| Formula | Space group | Case | Functional | Remark | Result |
|---|---|---|---|---|---|
| TiSi₂(010) (Cmcm)/orthorhombic BaPd(010) junction | - | - | r2SCAN+rVV10 | the work of separation and contact potential missed their lab checks | work of interfacial separation 1.28 J/m^2; contact potential difference 2.78 eV |
| barium silver gold nitride (Ba₈Ag₂AuN) | P2/m | Au-197 Moessbauer spectrometry | r2SCAN | - | quadrupolar splitting for Au 0.94 mm/s; EFG tensor eigenvalue Vzz for Au 8.51 ×10²¹ V/m²; asymmetry parameter η of the Au EFG tensor 0.50 |